DFT results

Q: What does DFT-r2SCAN give for Ba2 Ge3 Pt4 Sn1 [P-4m2, tetragonal]?
A: The interband contribution to ε_2 at 0.5 eV is 48, the interband contribution to ε_2 at 0.75 eV is 39, the interband contribution to ε_2 at 1 eV is 34, the interband contribution to ε_2 at 1.25 eV is 24, the interband contribution to ε_2 at 1.5 eV is 22 and the interband contribution to ε_2 at 2 eV is 15.

Task: estimate the DFT-r2SCAN result for Ag2 Mn1 Pd5 [I4/mmm, tetragonal].
Answer: interband contribution to ε_2 at 0.5 eV 41, interband contribution to ε_2 at 0.75 eV 36, interband contribution to ε_2 at 1 eV 36, interband contribution to ε_2 at 1.25 eV 29, interband contribution to ε_2 at 1.5 eV 25 and interband contribution to ε_2 at 2 eV 19

Task: estimate the DFT-r2SCAN result for Rh12 Sc1 Zr3 [P4/mmm, tetragonal].
Answer: interband contribution to ε_2 at 0.5 eV 21, interband contribution to ε_2 at 0.75 eV 37, interband contribution to ε_2 at 1 eV 65, interband contribution to ε_2 at 1.25 eV 60, interband contribution to ε_2 at 1.5 eV 41 and interband contribution to ε_2 at 2 eV 20

Q: What does DFT-r2SCAN give for La2 N5 Nb1 Ta1 [Cmc2_1, orthorhombic]?
A: The interband contribution to ε_2 at 3 eV is 5.8 and the interband contribution to ε_2 at 5 eV is 7.3.

Task: estimate the DFT-r2SCAN result for Mg1 Pd2 Pt1 [Fm-3m, cubic].
Answer: interband contribution to ε_2 at 3 eV 12 and interband contribution to ε_2 at 5 eV 6.5

Task: estimate the r2SCAN+rVV10 result for Sr2InBi5 [I4/mmm].
Answer: interband contribution to ε_2 at 3 eV 7.2 and interband contribution to ε_2 at 5 eV 5.3

Task: estimate the DFT-r2SCAN result for Al4 Zn1 [I4/m, tetragonal].
Answer: interband contribution to ε_2 at 0.5 eV 94, interband contribution to ε_2 at 0.75 eV 68, interband contribution to ε_2 at 1 eV 30, interband contribution to ε_2 at 1.25 eV 17, interband contribution to ε_2 at 1.5 eV 16 and interband contribution to ε_2 at 2 eV 37

Q: What does DFT-r2SCAN give for N1 Rh1 Ti3 [Cmcm, orthorhombic]?
A: The interband contribution to ε_2 at 3 eV is 15 and the interband contribution to ε_2 at 5 eV is 8.7.

Task: estimate the DFT-r2SCAN result for Pd6 Sb1 Zn1 [P4/mmm, tetragonal].
Answer: interband contribution to ε_2 at 3 eV 12 and interband contribution to ε_2 at 5 eV 5.5

Q: What does DFT-r2SCAN give for Ga1 Ir3 [Imm2, orthorhombic]?
A: The interband contribution to ε_2 at 3 eV is 23 and the interband contribution to ε_2 at 5 eV is 8.7.

Q: What does DFT-r2SCAN give for C3 Mn2 Y2 [C2/m, monoclinic]?
A: The interband contribution to ε_2 at 3 eV is 12 and the interband contribution to ε_2 at 5 eV is 9.1.

Q: What does DFT-r2SCAN give for Ge2 Sc6 Sn1 Te3 [C2/m, monoclinic]?
A: The interband contribution to ε_2 at 0.5 eV is 8.1, the interband contribution to ε_2 at 0.75 eV is 11, the interband contribution to ε_2 at 1 eV is 17, the interband contribution to ε_2 at 1.25 eV is 18, the interband contribution to ε_2 at 1.5 eV is 19 and the interband contribution to ε_2 at 2 eV is 14.